Sc8PdCu2 (C2/m) / DFT (PBEsol) / Debye temperature derived from elastic moduli: 329.4 K
Zr2Ta2MoC5 (Imm2) / DFT (PBEsol) / Debye temperature derived from elastic moduli: 650.9 K